{"compound": "a-Al2O3 (7.2 OH/nm²)", "system": "reaction nPrCOOH → C4H7O2* + H* (nPrCOOH = butanoic acid), cell footprint 1.11 nm²", "method": "rev-vdW-DF2//r2SCAN+rVV10", "remark": "r2SCAN+rVV10 missed its lab check on barriers; one patch of a glass that a learned potential made; the slab has a lower form", "activation energy Ea referenced to the adsorbed state [eV]": 0.01, "saddle-point energy relative to the isolated reactants [eV]": -1.39}
{"compound": "adsorbate-free Si(001)-(2×1)", "system": "reaction C (second layer) + Si (top layer) → C (top layer) + Si (second layer) (direct exchange between the top two layers; the two bonded atoms swap places directly, with no adatom or vacancy to help), cell cross-section 2.36 nm² parallel to the surface", "method": "transition-state theory on rev-vdW-DF2//r2SCAN+rVV10", "remark": "not checked against measurements; a bare dimer is flat rather than buckled in some state; a structure isn't fully relaxed; its electronic state is in doubt", "log10[k(400 °C)/s⁻¹], starting from an intermediate": 0.3, "log10[k(600 °C)/s⁻¹], starting from an intermediate": 3.3, "log10[k(800 °C)/s⁻¹], starting from an intermediate": 5.2, "log10[k(1000 °C)/s⁻¹], starting from an intermediate": 6.5}
{"compound": "tetragonal (P42/nmc) ZrO2 with Ca on 3.12% of the cation sites and compensating vacancies on 1.56% of the O sites", "system": "stress-free, one quasi-random Zr31CaO63 cell", "method": "r2SCAN+rVV10", "V per cation [Å³]": 33.62}
{"compound": "diamond cubic Si", "space_group": "Fd-3m", "system": "C on Si's site next to interstitial O, in its lowest form at each charge", "method": "r2SCAN meta-GGA", "relaxation volume ΔV_rel of the 0 charge state [Å³]": -13.8, "(dE_f/dε_∥)_min over orientations, (001) biaxial strain, tension positive, q = 0 [meV/%]": 92, "(dE_f/dε_∥)_max over orientations, (001) biaxial strain, tension positive, q = 0 [meV/%]": 112, "strain derivative of the defect formation energy for uniaxial stress along [110] (tensile strain positive), charge state 0, minimum over defect orientations [meV/%]": -6, "dE_f/dε for uniaxial stress ∥ [110] (ε > 0 in tension, q = 0, max. over orientations) [meV/%]": 103}
{"compound": "an O vacancy with added NH near the interface of amorphous HfO2 on amorphous In2O3", "system": "2.4 Å into the amorphous In2O3 from interface 1", "method": "HSE06 hybrid DFT", "remark": "one site in one model; a metastable level; the glass itself may hold the carrier; the passivant doesn't stay bonded at the defect; includes a wider rearrangement of the stack; its depth differs with its charge; this method missed its lab check", "Et − Ev (+2/+1), a-In2O3 [eV]": 1.94}
{"compound": "hexafluoroacetylacetone (enol) adsorbed on bare Si0.5Ge0.5(100), with buckled dimers (p(2×2))", "system": "0.82 intact molecules per nm²", "method": "r2SCAN+rVV10", "remark": "this method missed its lab check; one random arrangement of the alloy", "electronic adsorption energy ΔE_ads, exothermic negative [eV]": -2.57}
{"compound": "regular Si-O bond near the interface of SiO2 on Si(001)", "system": "0.7 Å into the amorphous SiO2 from interface 1, total charge 0, reaction: among the atoms of Si-O + H2, a step that breaks H-H and forms Si-H and O-H", "method": "RPBE", "remark": "one path at one site in one model; a more direct path may be much lower; not checked against measurements", "ETS − E(site⁰) − E(H2, gas) [eV]": 2.74}
{"compound": "hydroxylated α-cristobalite SiO2(101) (4.9 OH/nm², single silanols)", "system": "etch step (*O)3Si(OCH3) + HF(g) + H2O(g) → (*O)2SiF(OCH3) + *OH + H2O(g) (HF breaking the Si-O back bond, with H2O as the proton's relay), computational cell spanning 1.63 nm² in the surface plane", "method": "rev-vdW-DF2//r2SCAN+rVV10", "remark": "r2SCAN+rVV10 missed its lab check on barriers", "forward barrier from the adsorbed state [eV]": 1.10, "ΔETS vs. isolated reactants [eV]": -0.23}
{"compound": "amorphous In-Ga-Zn oxide (In:Ga:Zn = 1:1:4)", "system": "O atom (bonded to 1 In, 1 Ga and 1 Zn at 1.83 to 2.08 Å), defect-free, quenched sample 1", "method": "LAK on r2SCAN geometries", "remark": "such values missed their lab check; a learned potential made the glass; the sign means little, as η is near 1", "C_Q(¹⁷O) [MHz]": 3.82}
{"compound": "the aqueous cleavage of the Zr-O bond of Zr(OH)2F-OZr(OH)3 (a cluster model of ZrO2) by acid hydrolysis with H3O⁺", "system": "3 further explicit waters, etchant at 1 mol/L, hydrolysis", "method": "ωB97M-V/C-PCM//B3LYP-D4", "remark": "this method missed its lab check; the change with temperature is unreliable; the metal has fewer neighbors than in many solids, so may react far more easily than its film; the metal may hold too few waters; ωB97M-V's barriers on metals are below measured ones; forms with a further bridge, which can be much lower, were left out", "log10 of the Eyring rate constant per bond (s⁻¹) at 80 °C and 1 M etchant": 2.5, "log10 of the Eyring rate constant per bond (s⁻¹) at 160 °C and 1 M etchant": 4.2}
{"compound": "clean W(110) surface", "system": "full inhibitor layer of (3-aminopropyl)triethoxysilane (bound by APTES → SiC7H18NO2* + C2H5O*), grafting density 1.3 molecules/nm², 1.48 nm² simulation cell", "method": "rev-vdW-DF2//r2SCAN+rVV10", "remark": "r2SCAN+rVV10 missed its lab check on layers' densities and losses", "mean reaction energy per molecule [eV]": -3.15, "re-adsorption reaction energy of the least strongly bound molecule [eV]": -2.59}
{"compound": "the gas-phase reaction SnCl3(OiPr) → SnCl3 + OiPr", "method": "a collision-limit estimate on ωB97M-V//PBE0-D3(BJ)", "remark": "not checked against measurements", "log₁₀ of the upper-bound high-pressure-limit rate coefficient in s⁻¹ at 200 °C": -14.6, "log₁₀ of the upper-bound high-pressure-limit rate coefficient in s⁻¹ at 300 °C": -8.6, "log₁₀ of the upper-bound high-pressure-limit rate coefficient in s⁻¹ at 400 °C": -4.4}
{"compound": "pristine Co(0001) compared to a-SiO2 with a surface OH density of 4.1 per nm²", "system": "initial uptake of HfCl4 after the inhibitor butanal (100 Pa; a layer with a one-molecule gap in each cell wherever it stays), at 10 Pa precursor", "method": "transition-state theory on r2SCAN+rVV10 (no better than guessing on published processes)", "remark": "this method missed its lab check on sticking probabilities; first steps on ideal surfaces, not a film's selectivity; one patch of a glass that a learned potential made; the limits are for a further step that takes 1 s or no time; the slab has a lower form; this approach missed its lab check on selectivity; uptake on Co(0001) is rough", "lower estimate of log10 of the relative uptake rate, Co(0001) vs. SiO2, at T = 350 °C": -8.4, "upper limit of the common logarithm of the uptake rate on Co(0001) divided by that on SiO2, 350 °C": -6.8}
{"compound": "the reaction Ni(CH2CHCH2)(Cp)* + H* → Ni(CH2CHCH2)* + CpH* on Si-terminated NiSi2(111)", "method": "RPBE//rev-vdW-DF2", "remark": "the path may rise further; only an estimate, as no saddle converged", "energy barrier measured from the isolated adsorbed reactants [eV]": 1.19}
{"compound": "ligand redistribution SiBr4(g) + AlH3(g) → SiHBr3(g) + AlH2Br(g)", "method": "PW6B95-D3(BJ)//ωB97X-D3(BJ)", "remark": "not checked against measurements", "enthalpy change at 298 K from the separated reactants to the singlet activated complex of step 2 of 2 [kJ/mol]": -8.7}
{"compound": "the reaction Sc(Me-amd)2* + H* → Sc(Me-amd)* + HMe-amd* on Al/Sc-terminated Al3Sc(111)", "system": "HMe-amd: N,N'-dimethylacetamidine, Me-amd: N,N'-dimethylacetamidinate", "method": "harmonic transition-state theory on r2SCAN+rVV10//rev-vdW-DF2", "remark": "the same calculation in rev-vdW-DF2 missed its lab check on barriers", "log10 of the site-normalized forward rate constant in s⁻¹ at unit coverages, 200 °C": -11.3, "log10 of the site-normalized forward rate constant in s⁻¹ at unit coverages, 300 °C": -7.1, "log10 of the site-normalized forward rate constant in s⁻¹ at unit coverages, 400 °C": -4.2, "log10 kb (s⁻¹ per site, unit coverages) at 300 °C": 5.1}
{"compound": "amorphous Ga-Zn oxide (Ga:Zn = 2:1)", "system": "O vacancy holding one H (charge 0; as H on metal; the missing O was bonded to 2 Ga and 2 Zn; nearest metals Ga at 1.9 Å, Zn at 2.1 Å, Ga at 2.1 Å, Zn at 3.2 Å and Ga at 3.2 Å)", "method": "HSE06 on r2SCAN geometries", "remark": "not checked against measurements; a learned potential made the glass; this form is never the stable one in HSE06", "standard deviation σ of the entire In, Ga and H hyperfine pattern in ESR [mT]": 95.4, "square root of the second central moment of the full EPR spectrum due to In, Ga and H hyperfine interactions without the nucleus contributing most [mT]": 3.2, "normalized participation ratio of the spin density (~170-atom cell)": 0.029}
{"compound": "amorphous InGaZnO4 (cooled at 3 K/ps)", "system": "O atom (bonded to 1 In, 1 Ga and 2 Zn; 3.60 Å from the defect) at an O vacancy (charge +2; the missing O was bonded to 1 In and 2 Ga; nearest metals Ga at 2.2 Å, In at 2.5 Å, Ga at 2.7 Å, Ga at 3.2 Å and In at 3.7 Å)", "method": "LAK on r2SCAN geometries", "remark": "such values missed their lab check; a learned potential made the glass; includes a lasting rearrangement of the glass", "C_Q(¹⁷O) [MHz]": -2.92}
{"compound": "gas-phase dissociation MoCpCl2 → MoCpCl + Cl", "method": "B2GP-PLYP-D3(BJ)//ωB97X-D3(BJ)", "remark": "not checked against measurements", "bond dissociation energy at 0 K [eV]": 3.78}
{"compound": "the reaction Mo(cyclo[CCHCHCHCHCH])(C6H6)* → Mo(C6H6)* + cyclo[CCHCHCHCHCH]* on Mo(110)", "method": "rev-vdW-DF2", "remark": "the barrier may be too low, as DFT didn't follow the whole path; the barrier may be far too high, as the path may not begin at the reactant's lowest pose", "molybdenum-carbon distance in the activated complex (bond being broken) [Å]": 3.45, "magnitude of the imaginary frequency at the transition state in the rigid-slab approximation [cm^-1]": 59, "q_ads(TS), net Bader charge [e]": -1.02, "ZPE correction to Ea,fwd [eV]": 0.12}
{"compound": "formation of the SbF2⁺/H⁻ ion pair in electron collisions with free SbHF2 molecules", "method": "PBE0-D3(BJ)//ωB97X-D3(BJ)", "remark": "not checked against measurements", "thermochemical onset at 0 K [eV]": 10.71}
{"compound": "clean Ru(0001) surface", "system": "tricarbonyl(1,3-cyclohexadiene)ruthenium adsorbed on a full inhibitor layer of aniline (bound by aniline → C6H6N* + ½ H2; 1.9 per nm²), cell footprint 1.57 nm²", "method": "transition-state theory on r2SCAN+rVV10", "remark": "not checked against measurements; with estimated vibrations", "Arrhenius activation energy of molecular desorption at 250 °C [eV]": 0.81, "log10(A_des / s⁻¹) for molecular desorption at 250 °C": 18.1, "150 °C rate constant for desorption as the intact molecule, as log10(k/s⁻¹)": 8.4, "250 °C rate constant for desorption as the intact molecule, as log10(k/s⁻¹)": 10.3, "350 °C rate constant for desorption as the intact molecule, as log10(k/s⁻¹)": 11.5}
{"compound": "OH on Si-terminated tetragonal WSi2(112)", "method": "rev-vdW-DF2", "d_min(O–Si), adsorbate O to surface Si [Å]": 1.67, "O–H bond length in the adsorbate [Å]": 0.97}
{"compound": "Si-O bond breaking by F⁻(aq) in SiO2 modeled as a Si(OH)3-OSi(OH)3 cluster", "system": "microsolvated by 4 extra waters, 1 mol/L etchant, associative route", "method": "ωB97M-V/C-PCM//B3LYP-D4", "remark": "this method missed its lab check", "free energy of the pre-reaction complex with respect to the isolated reactants at 25 °C [kJ/mol]": -16.1, "G(TS1) − G(separated reactants) for Si–F formation at 25 °C [kJ/mol]": 13.3, "Gibbs free energy change for forming the intermediate adduct from the separated reactants at 25 °C [kJ/mol]": -5.9, "ΔG of TS2 vs. separated reactants (Si–O cleavage, 25 °C) [kJ/mol]": 38.4, "Gibbs free energy of the product complex relative to the separated reactants at 25 °C [kJ/mol]": 10.9}
{"compound": "gas-phase reaction Mo(O)HBr3 → MoOBr2 + HBr", "method": "transition-state theory on CCSD(T)//ωB97M-V", "remark": "not checked against measurements; the products need a change of spin", "log10 k∞ (s⁻¹) at 200 °C": 4.2, "log10 k∞ (s⁻¹) at 300 °C": 5.9, "log10 k∞ (s⁻¹) at 400 °C": 7.1}
{"compound": "amorphous SiO2 on amorphous InGaZnO4 (model 2)", "system": "O atom (bonded to 1 H at 1.00 Å, 1 Zn at 1.87 Å and 1 In at 2.03 Å; bonded to the added H; 5.1 Å into the amorphous InGaZnO4 from the interface) at W on Ga's site with added H (charge +4; 5.9 Å into the amorphous InGaZnO4 from the interface) in a stack", "method": "r2SCAN ΔSCF on HSE06 geometries", "remark": "atoms' shifts narrowly missed their lab check; one small model of the interface; includes a wider rearrangement of the stack", "O 1s chemical shift from the average binding energy in the bulk-like region of the amorphous InGaZnO4 in the absence of the defect [eV]": 1.75}
{"compound": "amorphous In-Ga-Zn oxide (In:Ga:Zn = 3:1:1)", "system": "O atom (bonded to 1 In, 1 Ga and 1 Zn; 2.98 Å from the defect) at an O vacancy (charge 0; the missing O was bonded to 2 In and 1 Zn; nearest metals In at 2.0 Å, Zn at 2.1 Å, In at 2.6 Å, In at 2.7 Å and Ga at 3.4 Å)", "method": "r2SCAN meta-GGA", "remark": "such values missed their lab check; a learned potential made the glass; it may ionize in a larger cell", "C_Q(¹⁷O) [MHz]": -2.87, "EFG asymmetry parameter η": 0.81}
{"compound": "glassy In2O3", "system": "O atom (of a hydroxyl; neighbours In at 2.18 Å (which has 6 O), In at 2.18 Å (5 O), In at 2.57 Å (6 O); H at 0.970 Å; 0.97 Å from the defect) at interstitial H (charge +1; as a hydroxyl; nearest metals In at 2.6 Å, In at 2.6 Å, In at 2.8 Å, In at 2.8 Å and In at 3.5 Å)", "method": "r2SCAN ΔSCF", "remark": "a learned potential made the glass; without the cell's charged background, about 0.2 eV higher per unit of positive charge", "O 1s binding energy relative to the average for oxygen in the defect-free film [eV]": 2.35}
{"compound": "interstitial hydrogen in amorphous indium gallium zinc oxide (In:Ga:Zn = 2:2:1)", "system": "averaged over O sites with 2 In + 1 Zn neighbours", "method": "r2SCAN meta-GGA", "remark": "a learned potential made the glass; not checked against measurements", "ΔE relative to the O-site average, q = +1 [eV]": -0.46}
{"compound": "reaction Rh(C2H4)2(Cp)* → Rh(C2H4)(Cp)* + C2H4* on Rh(111) precovered with 1.9 (Cp) per nm²", "system": "1.57 nm² of surface per periodic cell", "method": "r2SCAN+rVV10//rev-vdW-DF2", "remark": "the same calculation in rev-vdW-DF2 missed its lab check on clean surfaces' barriers; only an estimate, as no saddle converged; the slab's lower magnetic state isn't used", "barrier height from the adsorbed reactant to the transition state [eV]": 1.19, "ΔΔE_TS (covered − clean, each vs. gas phase) [eV]": 0.09}
{"compound": "wet-chemical oxidation by aqueous HO2⁻ of the Ge-H bond in GeH(GeH3)2-H (cluster model for germanium)", "system": "6 extra explicit waters, c(etchant) = 1 mol/L, oxidation in one step", "method": "ωB97M-V/C-PCM//B3LYP-D4", "remark": "this method missed its lab check; probably too high, as this functional overestimates saddles with a long O-O bond", "free energy of activation (ΔG‡) measured from the separate reactants for rupture of the Ge-H and O-O bonds to give new Ge-O and H-O bonds at 25 °C [kJ/mol]": 149.2}
{"compound": "wurtzite Al0.75Sc0.25N doped with 8.33% Ga on the cation sites", "system": "(0001) layer biaxially strained by +3%, one Al32Sc12Ga4N48 quasirandom cell, no configurational averaging", "method": "DFT (PBEsol)", "remark": "not checked against measurements", "ε⊥^S (static, E ⊥ c)": 10.29, "static dielectric tensor component ε33 at fixed strain": 15.47}